DFT results

| Crystal | System | Theory | Remark | Result |
|---|---|---|---|---|
| bare Mo(110) surface | HfCl4 adsorbed on a full inhibitor layer of butylphosphonic acid (bound by BuPO3H2 → PC4H10O3* + ½ H2; 5.9 per nm²), 1.54 nm² cell, gas at 10 Pa | transition-state theory on r2SCAN+rVV10 | not checked against measurements; with estimated vibrations | log10 θeq of the intact molecule at 250 °C, neglecting reactions -10.0 |
| amorphous InGaZnO₄ surface with an OH density of 6.9 nm⁻² | bis(ethylcyclopentadienyl)ruthenium adsorbed on a full inhibitor layer of (dimethylamino)trimethylsilane (bound by SiMe3(NMe2) + H* → SiC3H9* + C2H7N; 3.4 per nm²), 1.16 nm² cell, gas at 10 Pa | transition-state theory on rev-vdW-DF2//r2SCAN+rVV10 | not checked against measurements; crowded by its periodic images; one patch of a glass that a learned potential made; the slab has a lower form; with estimated vibrations | log10 θeq of the intact molecule at 250 °C, neglecting reactions -8.8 |
| amorphous SiO₂ surface with an OH density of 4.1 nm⁻² | pentakis(dimethylamido)tantalum adsorbed, 1.45 nm² cell, gas at 10 Pa | transition-state theory on ωB97M-V//r2SCAN+rVV10 | not checked against measurements; one patch of a glass that a learned potential made; the slab has a lower form | log10 θeq of the intact molecule at 250 °C, neglecting reactions -4.8 |
| amorphous Al₂O₃ surface with an OH density of 7.2 nm⁻² | (dimethylamino)dimethyl(octyl)silane adsorbed, 2.22 nm² cell, gas at 10 Pa | transition-state theory on ωB97M-V//r2SCAN+rVV10 | not checked against measurements; crowded by its periodic images; one patch of a glass that a learned potential made; the slab has a lower form | log10 θeq of the intact molecule at 250 °C, neglecting reactions -1.1 |
| amorphous Si₃N₄ film surface with NH₂ and NH site densities of 4.3 and 4.3 nm⁻², respectively | (cyclopentadienyl)tris(dimethylamido)hafnium adsorbed on a full inhibitor layer of benzenethiol (bound by PhSH + NH2* → C6H5S* + NH3; 3.4 per nm²), 1.16 nm² cell, gas at 10 Pa | transition-state theory on ωB97M-V//r2SCAN+rVV10 | not checked against measurements; one patch of a glass that a learned potential made; the slab has a lower form; with estimated vibrations | log10 θeq of the intact molecule at 250 °C, neglecting reactions -7.6 |
| bare W(110) surface | (cyclopentadienyl)tris(dimethylamido)hafnium adsorbed on a full inhibitor layer of bis(dimethylamino)dimethylsilane (bound by SiMe2(NMe2)2 → SiC4H12N* + C2H6N*; 1.3 per nm²), 1.48 nm² cell, gas at 10 Pa | transition-state theory on rev-vdW-DF2//r2SCAN+rVV10 | not checked against measurements; with estimated vibrations | log10 θeq of the intact molecule at 250 °C, neglecting reactions -10.2 |
| bare Cu(111) surface | tetrakis(dimethylamido)hafnium adsorbed on a full inhibitor layer of benzotriazole (bound by benzotriazole → C6H4N3* + ½ H2; 4.7 per nm²), 1.48 nm² cell, gas at 10 Pa | transition-state theory on rev-vdW-DF2//r2SCAN+rVV10 | not checked against measurements; with estimated vibrations | log10 θeq of the intact molecule at 250 °C, neglecting reactions -10.4 |
| hydroxylated monoclinic ZrO2(-111), with 4.5 bridging OH per nm² | tetrakis(dimethylamido)hafnium adsorbed on a full inhibitor layer of trimethoxy(propyl)silane (bound by Si(nPr)(OMe)3 + H* → SiC5H13O2* + CH4O; 2.3 per nm²), 1.33 nm² cell, gas at 10 Pa | transition-state theory on ωB97M-V//r2SCAN+rVV10 | not checked against measurements; with estimated vibrations | log10 θeq of the intact molecule at 250 °C, neglecting reactions -8.9 |
| amorphous HfO2 with 6.7 OH per nm² | HCOOH adsorbed, 1.19 nm² cell, gas at 10 Pa | transition-state theory on HSE06-D3(BJ)//r2SCAN+rVV10 | not checked against measurements; one patch of a glass that a learned potential made | log10 θeq of the intact molecule at 250 °C, neglecting reactions -1.8 |
| amorphous TiO2 with 4.1 OH per nm² | bis(ethylcyclopentadienyl)ruthenium adsorbed on a full inhibitor layer of bis(dimethylamino)dimethylsilane (bound by SiMe2(NMe2)2 + H* → SiC4H12N* + C2H7N; 2.0 per nm²), less one molecule per cell,, 1.46 nm² cell, gas at 10 Pa | transition-state theory on r2SCAN+rVV10 | not checked against measurements; one patch of a glass that a learned potential made; with estimated vibrations | log10 θeq of the intact molecule at 250 °C, neglecting reactions -5.5 |
| AlN(0001), with NH2 on three in four of the top Al atoms and NH3 on the rest | tetrakis(tert-butoxo)hafnium adsorbed, 1.00 nm² cell, gas at 10 Pa | transition-state theory on rev-vdW-DF2//r2SCAN+rVV10 | not checked against measurements; crowded by its periodic images; the polar slab has an unscreened field | log10 θeq of the intact molecule at 250 °C, neglecting reactions -6.6 |
| pristine TiN(100) | RuO4 adsorbed on a full inhibitor layer of butylphosphonic acid (bound by BuPO3H2 → PC4H10O3* + ½ H2; 5.6 per nm²), 1.78 nm² cell, gas at 10 Pa | transition-state theory on optB88-vdW//r2SCAN+rVV10 | not checked against measurements; its electronic state is in doubt; the adsorbed precursor is ionized, so this holds only at about one per cell; with estimated vibrations | log10 θeq of the intact molecule at 250 °C, neglecting reactions -4.3 |
| bare Co(0001) surface | MoO2Cl2 adsorbed on a full inhibitor layer of butanethiol (bound by BuSH → C4H9S* + ½ H2; 6.1 per nm²), 1.47 nm² cell, gas at 10 Pa | transition-state theory on optB88-vdW//r2SCAN+rVV10 | not checked against measurements; with estimated vibrations | log10 θeq of the intact molecule at 400 °C, neglecting reactions -9.0 |
| bare Pt(111) surface | acetic acid adsorbed, 1.07 nm² cell, gas at 10 Pa | transition-state theory on optB88-vdW//r2SCAN+rVV10 | not checked against measurements; its electronic state is in doubt | log10 θeq of the intact molecule at 250 °C, neglecting reactions -6.1 |
| amorphous WO3 with 4.1 OH per nm² (a model of tungsten's native oxide) | tricarbonyl(trimethylenemethane)ruthenium adsorbed on a full inhibitor layer of acetic acid (bound by AcOH + OH* → C2H3O2* + H2O; 3.4 per nm²), 1.46 nm² cell, gas at 10 Pa | transition-state theory on optB88-vdW//r2SCAN+rVV10 | not checked against measurements; one patch of a glass that a learned potential made; with estimated vibrations | log10 θeq of the intact molecule at 250 °C, neglecting reactions -6.2 |
| bare Ru(0001) surface | H2O adsorbed on a full inhibitor layer of acetic acid (bound by AcOH → C2H3O2* + ½ H2; 7.6 per nm²), 1.57 nm² cell, gas at 10 Pa | transition-state theory on rev-vdW-DF2//r2SCAN+rVV10 | r2SCAN+rVV10 missed its lab check on layers' densities and losses; includes a rearrangement of the surface | log10 θeq of the intact molecule at 250 °C, neglecting reactions -9.2 |
| bare Si(100), with buckled dimers (p(2×2)) | B2H6 adsorbed, 1.18 nm² cell, gas at 10 Pa | transition-state theory on rev-vdW-DF2//r2SCAN+rVV10 | this method missed its lab check on desorption | log10 θeq of the intact molecule at 250 °C, neglecting reactions -7.8 |
| amorphous Ta₂O₅ surface with an OH density of 4.7 nm⁻² | MoCl5 adsorbed on a full inhibitor layer of butanethiol (bound by BuSH + OH* → C4H9S* + H2O; 3.1 per nm²), 1.27 nm² cell, gas at 10 Pa | transition-state theory on r2SCAN+rVV10 | not checked against measurements; one patch of a glass that a learned potential made; other bonds change too; the slab has a lower form; with estimated vibrations | log10 θeq of the intact molecule at 400 °C, neglecting reactions -3.5 |
| pristine C54-TiSi₂(001) | MoO2Cl2 adsorbed on a full inhibitor layer of trimethoxy(propyl)silane (bound by Si(nPr)(OMe)3 → SiC5H13O2* + CH3O*; 1.3 per nm²), 1.57 nm² cell, gas at 10 Pa | transition-state theory on r2SCAN+rVV10 | not checked against measurements; the slab has a lower form; with estimated vibrations | log10 θeq of the intact molecule at 400 °C, neglecting reactions 0.0 |
| native cobalt oxide, modelled as wurtzite CoO(0001) with 5.7 bridging OH/nm² | MoCl5 adsorbed on a full inhibitor layer of aniline (bound by aniline + OH* → C6H6N* + H2O; 3.6 per nm²), 1.40 nm² cell, gas at 10 Pa | transition-state theory on optB88-vdW//r2SCAN+rVV10 | not checked against measurements; it binds more strongly between the inhibitors; the adsorbed precursor is ionized, so this holds only at about one per cell; this method nearly closes the oxide's gap; with estimated vibrations | log10 θeq of the intact molecule at 400 °C, neglecting reactions -0.1 |